## SrCaZnAs2 (No. 36), (100) surface, 8.5 Å film
PET-MAD-S 1.6 (machine-learned potential) results
surface energy per unit area: 1.0 J/m²

## Ta7Fe6 (No. 166), (10-11) surface, 8.4 Å film
EAM (force field) results
surface energy per unit area: 2.5 J/m²

## YHfIr2 (No. 123), (110) surface, 9.1 Å film
PBEsol results
surface energy per unit area: 1.7 J/m²

## Li3Tl2Br5 (No. 12), (010) surface, 4.2 Å film
LDA results
remark: doubtful: it includes the strain energy of another functional's geometry
surface energy per unit area: 0.3 J/m²